DFT results

- amorphous InGaZnO4 (cooled at 270 K/ps), O atom (bonded to 2 In, 1 Ga and 1 Zn; 3.61 Å from the defect) at interstitial H (charge -1; as a hydroxyl; nearest metals Ga at 2.4 Å, In at 2.5 Å, Zn at 2.6 Å, In at 2.7 Å and Zn at 2.7 Å): LAK on r2SCAN geometries (remark: such values missed their lab check; a learned potential made the glass; it may ionize in a larger cell; metals trap two of the electrons, and in HSE06 such forms are almost never as stable as charge +1; includes a lasting rearrangement of the glass) quadrupole coupling C_Q of ¹⁷O -1.32 MHz